bare (110) surface of rutile GeO2, etch step NF3(g) → F (on 1 Ge) + NF2 (on 1 O) (NF3 breaking its N-F bond), 1.07 nm² surface cell | r²SCAN+rVV10 (remark: sensitive to the slab's thickness) | scissile F–N bond length in the transition structure: 1.93 Å